Br-loss channel forming RuBr(CO)3⁻ in DEA to gaseous RuBr2(CO)3
functional: PBE0-D3(BJ)//ωB97X-D3(BJ)
remark: not checked against measurements
Eth (thermochemical, 0 K): -0.28 eV